compound & symmetry & case & method & remark & result \\
\hline
BrCl₂Cr & C2/m, #12 & - & DFT-HSE06 & - & calculated energy band gap 3.33 eV \\
Ba₂O₈Ti₃ & C2/m, #12 & arsenic dopant on a titanium site & the study of a defect in HSE06 (with r2SCAN's lattice and size correction) & - & donor level below the CBM (HSE06) 1.46 eV; EA − E_VBM of the defect (HSE06) 2.88 eV; HSE06 ionization energy of the deepest defect level, measured from the nearer band edge 1.46 eV \\
lanthanum polyphosphate (LaP₃O₉) & C222₁, #20 & - & r2SCAN+rVV10 & - & energy of the self-trapped hole level above the valence band maximum 2.68 eV; EST(h⁺) 1.064 eV \\
Sc5HfN5 & C2/m & (010) surface & RPBE & - & energy of adsorption of CO (GGA-RPBE) -2.75 eV \\
Cu2MgSiS4 & Pmn21 & - & the study of doping limits (r2SCAN, against HSE06's band edges) & - & n-type doping limit below the conduction band minimum 1.94 eV; p-type pinning level E_pin − E_VBM 0.21 eV; larger of the doping-limit offsets EC − E_lim(n) and E_lim(p) − EV 1.94 eV \\
Bi₂Cs₃Tl(121) & Ibam, #72 & - & r2SCAN+rVV10 & - & surface energy γ 0.25 J m⁻² \\
B1 magnesium monoxide & - & zinc dopant on a magnesium site & r2SCAN, against HSE06's band edges & - & donor transition level below the conduction band minimum 5.60 eV; ionisation energy of the defect's deepest level with respect to the closer band edge 0.94 eV \\
argyrodite-type Ag₇AsS₆ & - & - & DFT-r2SCAN & - & electron effective mass for density of states calculations 0.28 m_e; hole DOS mass 7.98 m_e; smallest splitting between the lowest and next conduction bands near the conduction band minimum 0.60 eV; electron effective mass in the lightest direction 0.31 m_e; effective electron mass mn* in the direction of largest mass 0.31 m_e; energy separation between the CBM and the opposite-spin conduction band edge 0.00 eV \\
Ga₃HoRu(211) & Pm-3m, #221 & - & DFT-PBEsol & perhaps lowered by a distortion & surface energy γ 1.65 J m⁻² \\
NaAg15Al16Te8Se24 & P1 & - & HSEsol & - & calculated energy band gap 2.17 eV \\
Ba₃O₄Zn & Pnma, #62 & - & DFT-HSE06 & - & calculated min. direct gap 4.42 eV; calculated fundamental gap including spin–orbit effects 4.41 eV \\
Bi₇Cu₁₆O₃₂V & C2, #5 & - & r2SCAN+U & - & calculated energy band gap 0.00 eV \\
Hf3ZrN4 & P63/mmc & neutral N vacancy, N-rich & DFT-r2SCAN & - & E_f 3.53 eV \\
SeZr₂(0001) & P6₃/mmc, #194 & - & DFT-r2SCAN & - & surface energy γ 1.28 J m⁻² \\
Al₂TiZn(111) & P4/mmm, #123 & - & DFT-r2SCAN & on (111), next to Al and Ti & final-state energy for NH₃ dissociation onto adjacent sites (r2SCAN) -1.45 eV \\
B₁₀Rh₁₄Sr₅ & Fmmm, #69 & - & DFT-r2SCAN & - & theoretical density 8.27 g cm⁻³; energy above the convex hull of competing phases -4 meV per atom; cohesive energy 5.70 eV per atom; DOS at EF 0.18 per eV per atom \\